We ran DD-PBE0 on Cu$_{2}$InAlSe$_{4}$ (copper indium aluminum selenide) (I$\bar{4}$) (+1.5% biaxial strain parallel to (001)) and found that its calculated smallest direct gap is 1.124 eV.
When Ba$_{2}$GeI$_{6}$ (R$\bar{3}$m) is calculated with DFT (LDA), the hole mass (harmonic mean over directions) is 1.123 m_e.
When ThO2 (Fm-3m) is calculated with DFT (r2SCAN), the lowest optical phonon at the zone centre (negative if imaginary) is 272.7 cm⁻¹, the mean lattice thermal conductivity at 300 K is 15.62 W/(m K) and the mean lattice thermal conductivity at 300 K with a single isotope of each element is 15.63 W/(m K). Experiment gives ThO2 (Fm-3m) a thermal conductivity of 13 W/(m K) (300 K, density 9110 kg/m3).
We ran hybrid DFT (HSE06) on V$_{2}$CGe (R3m) (remark: doubtful: it includes the strain energy of another functional's geometry) and found that its energy relative to the P63/mmc structure is 32.89 meV/atom.
We ran hybrid DFT (HSE06) on La$_{2}$CuOsSi$_{6}$ (lanthanum copper osmium silicide) (Amm2) and found that its volume is 17.9 Å³ per atom.
When TaCu3 (Pm-3m) is calculated with DFT (PBEsol), the lowest optical phonon at the zone centre (negative if imaginary) is 107.9 cm⁻¹.
When SrCaLa$_{2}$Pt$_{8}$ intermetallic (C2/m) is calculated with DFT (r2SCAN), the volume is 22.8 Å³ per atom.
We ran r²SCAN0 on ZnAlPSe (R3m) (+1.6% biaxial strain parallel to (0001)) and found that its calculated smallest direct gap is 3.912 eV.
We ran DFT (r2SCAN) on Cu$_{2}$ZnSiTe$_{4}$ (I$\bar{4}$) (remark: without LO-TO splitting) and found that its top optical phonon is 333 cm⁻¹.
We ran RS-DDH on ZnTa$_{2}$O$_{6}$ (zinc tantalum oxide) (C2/m) and found that its calculated smallest direct gap is 6.296 eV. When ZnTa2O6 (Pbcn) is measured, the band gap is 4.36 eV.
We ran PET-OMat-S (machine-learned potential) on Sr$_{2}$GaAuN (strontium gallium gold nitride) (P4/mmm) and found that its elastic constant C44 is 22.92 GPa, its Poisson's ratio (Hill average) is 0.281, its longitudinal speed of sound in a polycrystal is 3.436 km/s, its transverse speed of sound in a polycrystal is 1.897 km/s and its elastic Debye temperature is 220.0 K.
We ran r²SCAN+rVV10 on Nb$_{2}$Mn$_{3}$Si (niobium manganese silicide) (R$\bar{3}$m) and found that its net moment is 0.67 μB per atom.
When CsVTe$_{2}$ (cesium vanadium telluride) (C2/c) is calculated with PET-OMat-S (machine-learned potential), the lowest optical phonon at the zone centre (negative if imaginary) is 26.33 cm⁻¹.
We ran hybrid DFT (HSE06) on K$_{2}$ZrClI$_{3}$Br$_{2}$ (Cm) (remark: doubtful: this method may have relaxed the cell to another structure than the given one) and found that its volume is 40.3 Å³ per atom.
When Mg$_{3}$Cu$_{2}$In intermetallic (P4/mmm) is calculated with OFR2, the density of states within about 0.2 eV of the Fermi level is 0.303 states/eV per atom.
When SnBeSeTe (P6$_{3}$mc) is calculated with BEEF-vdW, the hole mass (harmonic mean over directions) is 0.376 m_e, the shear modulus (Hill average) is 10.38 GPa, the Young's modulus (Hill average) is 25.78 GPa, the elastic constant C11 is 79.52 GPa and the elastic constant C12 is 18.59 GPa.